{"compound": "NbWS3Se", "space_group": "P3m1", "system": "Bi substituting for S (site 2 of 6), 1 in 24", "method": "HSE06+D3(BJ)", "remark": "doubtful: the cells may differ in a second way, such as a distortion that only some of them made, so their differences needn't come from the stated change", "DOS near EF (about ±0.4 eV) [states/eV per atom]": 0.325}
{"compound": "T′-La4Ni3O8", "system": "Fe-for-Ni substitution (site 1 of 2), 1 out of 6", "method": "vdW-DF-C09", "DOS near EF (about ±0.4 eV) [states/eV per atom]": 0.359, "spin polarisation near the Fermi level [%]": -51.85, "cell spin magnetic moment [Bohr magnetons]": 5.661, "largest local magnetic moment (spin contribution) [Bohr magnetons]": 2.900}
{"compound": "tetragonal La12AlSn3", "space_group": "P4/mmm", "system": "neutral Sn self-interstitial, 32 atoms/cell", "method": "DFT-LDA", "DOS near EF (about ±0.4 eV) [states/eV per atom]": 1.043}
{"compound": "rhombohedral Y3Zr3TaN8", "space_group": "R-3m", "method": "OFR2", "DOS near EF (about ±0.4 eV) [states/eV per atom]": 0.181}
{"compound": "orthorhombic ScCoP", "space_group": "Pnma", "method": "DFT-LDA", "DOS near EF (about ±0.4 eV) [states/eV per atom]": 0.707}
{"compound": "Ba2GaSn6", "space_group": "Fm-3m", "system": "Si substituting for Ga, 1 in 4", "method": "GGA-PBEsol", "DOS near EF (about ±0.4 eV) [states/eV per atom]": 0.540}
{"compound": "NbMoS2Se2", "space_group": "Imm2", "method": "DFT-LDA", "DOS near EF (about ±0.4 eV) [states/eV per atom]": 0.383}
{"compound": "Zr3Pt4Si4", "space_group": "Immm", "system": "neutral B interstitial, 33-atom cell", "method": "GGA-PBEsol", "DOS near EF (about ±0.4 eV) [states/eV per atom]": 0.369}
{"compound": "tetragonal Sr2Zn4GaSn3", "space_group": "P-4m2", "method": "HSE12", "DOS near EF (about ±0.4 eV) [states/eV per atom]": 0.194}
{"compound": "Ti2AlN MAX phase", "system": "H-for-N substitution, 1 out of 8", "method": "HSE06 hybrid DFT", "DOS near EF (about ±0.4 eV) [states/eV per atom]": 0.375}
{"compound": "monoclinic RhAu2Bi4", "space_group": "C2/m", "system": "neutral Au antisite on the Rh site, 28 atoms/cell", "method": "HSE06 hybrid DFT", "DOS near EF (about ±0.4 eV) [states/eV per atom]": 0.396}
{"compound": "trigonal Pt2Cu", "space_group": "P3m1", "system": "neutral Pt antisite on the Cu site (next to 3 Cu and 9 Pt), 36 atoms/cell", "method": "r2SCAN+SOC", "DOS near EF (about ±0.4 eV) [states/eV per atom]": 0.802}
{"compound": "trigonal AgSbTe2", "space_group": "P-3m1", "method": "DFT-LDA", "DOS near EF (about ±0.4 eV) [states/eV per atom]": 0.489}
{"compound": "tetragonal Cu2ZnAlSe4", "space_group": "I-42m", "system": "Pb-for-Al substitution, 1 out of 4", "method": "HSE06 hybrid DFT", "DOS near EF (about ±0.4 eV) [states/eV per atom]": 0.373}
{"compound": "L12 TiPt3", "space_group": "Pm-3m", "system": "Pd substituting for Pt, 1 in 24", "method": "GGA-PBEsol", "DOS near EF (about ±0.4 eV) [states/eV per atom]": 0.713}
{"compound": "Nb2WS4Se2", "system": "P-for-Se substitution in a sheet, 1 out of 8", "method": "DFT-LDA", "DOS near EF (about ±0.4 eV) [states/eV per atom]": 0.557}